Computed values

Th₂Tl (space group I4/mcm, #140) by PBEsol+SOC -> ρa(300 K) 65 μΩ·cm, resistivity parallel to c at room temperature 36 μΩ·cm
Ir2ZrIn (space group I4/mmm) by PBEsol+SOC -> ρa(300 K) 40 μΩ·cm, resistivity parallel to c at room temperature 3.8 μΩ·cm
RhIn₃ (space group P4₂/mnm, #136) by r2SCAN -> ρa(300 K) 81 μΩ·cm, resistivity parallel to c at room temperature 57 μΩ·cm
SrAuIn3 (space group I4mm) by PBEsol+SOC -> ρa(300 K) 15 μΩ·cm, resistivity parallel to c at room temperature 19 μΩ·cm